Simulation summary

crystal & space group & system & functional & surface energy of the lowest termination of (111) [J/m²] & work function of the lowest termination of (111) [eV] \\
\hline
LiPt$_7$ & Fm$\bar{3}$m & face: (1 1 1) & r2SCAN & 1.51 & 5.62 \\